Simulation summary

Compound & Symmetry & Case & Theory & Result \\
\hline
CaIn$_{2}$Ge$_{2}$ & #164 & Na replacing Ca, 1 in 6 & TM & density of states within about 0.4 eV of the Fermi level 0.165 states/eV per atom \\
Hf2TiWNi2Si6 & Cm & - & DFT (PBEsol) & density of states within about 0.4 eV of the Fermi level 0.555 states/eV per atom; energy of mixing from HfTiNiSi3 and HfWNiSi3 in the Amm2 structure -9.120 meV/atom \\
HfTaS2Se2 & Cm & - & rVV10 & density of states within about 0.4 eV of the Fermi level 0.355 states/eV per atom \\
Mg$_{3}$Ir$_{2}$RhIn$_{3}$ & #189 & neutral interstitial B, 27-atom cell & hybrid DFT (HSE06) & density of states within about 0.4 eV of the Fermi level 0.314 states/eV per atom \\
Au$_{6}$Cu$_{7}$ & #166 & Li replacing Au (16-fold site), 1 in 24 & DFT (PBEsol) & density of states within about 0.4 eV of the Fermi level 0.309 states/eV per atom \\
Ti2GaC MAX phase & P63/mmc & Ag substituting for Ti, 1 in 16 & DFT (LDA) & density of states within about 0.4 eV of the Fermi level 0.495 states/eV per atom \\
A15 Cr$_{3}$Pt & - & Re replacing Pt, 25% Re & r2SCAN+SOC & density of states within about 0.4 eV of the Fermi level 1.197 states/eV per atom \\
MgCd2Y3PtCu2 & Amm2 & - & rSCAN & density of states within about 0.4 eV of the Fermi level 0.779 states/eV per atom \\
V$_{3}$SiGe$_{5}$ & #5 & - & DFT (PBEsol) & density of states within about 0.4 eV of the Fermi level 0.516 states/eV per atom; energy of mixing from VSi2 and VGe2 in the P6222 structure 14.50 meV/atom \\
211 MAX phase Nb$_{2}$AlC & - & La replacing Nb, 1 in 16 & r2SCAN+D3(BJ)+SOC & density of states within about 0.4 eV of the Fermi level 0.362 states/eV per atom \\
V$_{4}$Cr$_{3}$Ru & #47 & neutral vanadium vacancy (next to 4 Cr and 4 Ru), 32-atom cell & DFT (PBEsol) & density of states within about 0.4 eV of the Fermi level 0.845 states/eV per atom \\
Sc4ZrO & P-1 & neutral He interstitial, 36-atom cell & r2SCAN+SOC & density of states within about 0.4 eV of the Fermi level 1.018 states/eV per atom \\